{"compound": "the reaction Sc(C2H5)Cl2* → ScCl2* + C2H5* on Al/Sc-terminated Al3Sc(111)", "method": "harmonic transition-state theory on r2SCAN+rVV10//rev-vdW-DF2", "remark": "the same calculation in rev-vdW-DF2 missed its lab check on barriers; a stray imaginary mode, so a lower structure may lie near", "log10(k1/s⁻¹), forward step, T = 200 °C": 7.0, "log10(k1/s⁻¹), forward step, T = 300 °C": 8.0, "log10(k1/s⁻¹), forward step, T = 400 °C": 8.8, "log10 of the site-normalized backward rate constant in s⁻¹ at unit coverages, 300 °C": 9.0}
{"compound": "the reaction Mo(N(CH3)2)* + H* → Mo* + HN(CH3)2* on Si-terminated Mo5Si3(110)", "method": "harmonic transition-state theory on optB88-vdW//rev-vdW-DF2", "remark": "the same calculation in rev-vdW-DF2 missed its lab check on barriers; only an estimate, as no saddle converged", "log10(kf/s⁻¹) at 200 °C, per site at unit coverages": -5.4, "log10(kf/s⁻¹) at 300 °C, per site at unit coverages": -2.1, "log10(kf/s⁻¹) at 400 °C, per site at unit coverages": 0.2, "log10 of the site-normalized backward rate constant in s⁻¹ at unit coverages, 300 °C": 10.4}
{"compound": "*CH3OH → *CH2OH + *H on TaSi2(10-12) (Si-terminated)", "method": "harmonic transition-state theory on RPBE//rev-vdW-DF2", "log10(k1/s⁻¹), forward step, T = 200 °C": -0.1, "log10(k1/s⁻¹), forward step, T = 300 °C": 2.2, "log10(k1/s⁻¹), forward step, T = 400 °C": 3.8, "log10 of the site-normalized backward rate constant in s⁻¹ at unit coverages, 300 °C": 2.2, "log10 of the reactive sticking coefficient at 300 °C": -14.4}
{"compound": "the reaction CCHC* → CHC* + C* on Ir(211)", "method": "harmonic transition-state theory on r2SCAN+rVV10//rev-vdW-DF2", "remark": "the same calculation in rev-vdW-DF2 missed its lab check on barriers", "log10(k1/s⁻¹), forward step, T = 200 °C": -0.1, "log10(k1/s⁻¹), forward step, T = 300 °C": 2.2, "log10(k1/s⁻¹), forward step, T = 400 °C": 3.9, "log10 of the site-normalized backward rate constant in s⁻¹ at unit coverages, 300 °C": -3.0}
{"compound": "reaction AlCpCl* → Al(Cp)* + Cl* on Al-terminated Al3Ti(110)", "method": "harmonic transition-state theory on RPBE//rev-vdW-DF2", "log10(k1/s⁻¹), forward step, T = 200 °C": 10.7, "log10(k1/s⁻¹), forward step, T = 300 °C": 11.0, "log10(k1/s⁻¹), forward step, T = 400 °C": 11.3, "log10 of the site-normalized backward rate constant in s⁻¹ at unit coverages, 300 °C": 11.2}
{"compound": "the reaction CH2CHCHCH* + O* → CH2CHCHC* + OH* on Ru(10-11)", "method": "harmonic transition-state theory on optB88-vdW//rev-vdW-DF2", "remark": "the same calculation in rev-vdW-DF2 missed its lab check on barriers", "log10(kf/s⁻¹) at 200 °C, per site at unit coverages": 2.6, "log10(kf/s⁻¹) at 300 °C, per site at unit coverages": 4.5, "log10(kf/s⁻¹) at 400 °C, per site at unit coverages": 5.8, "log10 of the site-normalized backward rate constant in s⁻¹ at unit coverages, 300 °C": 4.2}
{"compound": "the reaction CH3N(CH3)CH2C(CH3)O* → CH3N(CH3)CHC(CH3)O* + H* on Ni-terminated δ-Ni2Si(100) (axes b < a < c)", "method": "harmonic transition-state theory on optB88-vdW//rev-vdW-DF2", "remark": "the same calculation in rev-vdW-DF2 missed its lab check on barriers", "log10(k1/s⁻¹), forward step, T = 200 °C": 6.2, "log10(k1/s⁻¹), forward step, T = 300 °C": 7.6, "log10(k1/s⁻¹), forward step, T = 400 °C": 8.6, "log10 of the site-normalized backward rate constant in s⁻¹ at unit coverages, 300 °C": 7.0, "log10 of the reactive sticking coefficient at 300 °C": 0.0}
{"compound": "CHC* dissociation to C2* + H* at the (111) surface of rhodium", "method": "harmonic transition-state theory on RPBE//rev-vdW-DF2", "log10(k1/s⁻¹), forward step, T = 200 °C": 0.3, "log10(k1/s⁻¹), forward step, T = 300 °C": 2.6, "log10(k1/s⁻¹), forward step, T = 400 °C": 4.2, "log10 of the site-normalized backward rate constant in s⁻¹ at unit coverages, 300 °C": 6.9}
{"compound": "the reaction AlH3Cl* + CoCl* → AlH2Cl* + CoHCl* on Al/Co-terminated CoAl(110)", "method": "harmonic transition-state theory on RPBE//rev-vdW-DF2", "remark": "the program warned about an electronic state", "log10(kf/s⁻¹) at 200 °C, per site at unit coverages": -0.6, "log10(kf/s⁻¹) at 300 °C, per site at unit coverages": 1.8, "log10(kf/s⁻¹) at 400 °C, per site at unit coverages": 3.5, "log10 of the site-normalized backward rate constant in s⁻¹ at unit coverages, 300 °C": -4.3}
{"compound": "MoF* → Mo* + F* on hexagonal MoSi2(10-11) (Si-terminated)", "method": "harmonic transition-state theory on rev-vdW-DF2", "remark": "this method missed its lab check on barriers; the saddle has no imaginary mode on a rigid slab; an earlier saddle may be higher", "log10(k1/s⁻¹), forward step, T = 200 °C": 1.2, "log10(k1/s⁻¹), forward step, T = 300 °C": 3.2, "log10(k1/s⁻¹), forward step, T = 400 °C": 4.6, "log10 of the site-normalized backward rate constant in s⁻¹ at unit coverages, 300 °C": 8.6}
{"compound": "Ni(CH2CHCH2)(CH2CHCH)(ads) → Ni(CH2CHCH2)(ads) + CH2CHCH(ads) on mixed-terminated (Ni/Si) NiSi(111)", "method": "harmonic transition-state theory on optB88-vdW//rev-vdW-DF2", "remark": "the same calculation in rev-vdW-DF2 missed its lab check on barriers", "log10(k1/s⁻¹), forward step, T = 200 °C": 12.0, "log10(k1/s⁻¹), forward step, T = 300 °C": 12.1, "log10(k1/s⁻¹), forward step, T = 400 °C": 12.2, "log10 of the site-normalized backward rate constant in s⁻¹ at unit coverages, 300 °C": 8.0}
{"compound": "CH3O_ad → CH3_ad + O_ad on Al-terminated γ-TiAl (110)", "method": "harmonic transition-state theory on rev-vdW-DF2", "remark": "this method missed its lab check on barriers; the program warned about an electronic state", "log10(k1/s⁻¹), forward step, T = 200 °C": 3.3, "log10(k1/s⁻¹), forward step, T = 300 °C": 5.2, "log10(k1/s⁻¹), forward step, T = 400 °C": 6.5}